Calculated properties

[DFT-r2SCAN] Ti2N (P42/mnm), He trapped at a vacancy of Ti, He next to 3 N: q_Bader(He) = -0.09 e, volume of the He atom's Bader basin = 5.9 Å3
[RPBE] Co (P63/mmc), interstitial He, ferromagnetic, most stable site, He next to 3 Co: q_Bader(He) = -0.13 e, volume of the He atom's Bader basin = 3.4 Å3, local magnetic moment on He = 0.02 μ_B, total magnetic moment difference M_defect − M_perfect = -0.3 μ_B